DFT results

* chalcopyrite MgSiN₂, -1.2% biaxial strain parallel to (001): DFT-PBEsol hole effective mass (harmonic mean over directions) 1.475 m_0, ΔE vs. the undeformed cell 1.607 meV/atom, mean in-plane stress (negative in compression) -2.002 GPa
* MgNa₂SnS₄ (space group P4̄2m, No. 111): rSCAN (remark: doubtful) hole effective mass (harmonic mean over directions) 1.900 m_0
* C₆H₁₂N₂PdS₄ (space group P1̄, No. 2), under an applied pressure of 3 GPa: EV93 hole effective mass (harmonic mean over directions) 2.521 m_0
* BaZrPb₂O₆ (space group P4mm, No. 99): DFT-PBEsol (remark: doubtful) hole effective mass (harmonic mean over directions) 0.944 m_0